crystal & space group & system & method & density of states within about 0.2 eV of the Fermi energy [states/eV per atom] & ⟨v_F⟩ [10⁵ m/s] & near-E_F spin polarization [%] & maximum site-projected spin moment [μ_B] \\
\hline
CrMnPSb & P3m1, no. 156 & fixed CrMnPAs cell & DFT-PBE & 0.716 & 3.182 & -3.98 & 2.193 \\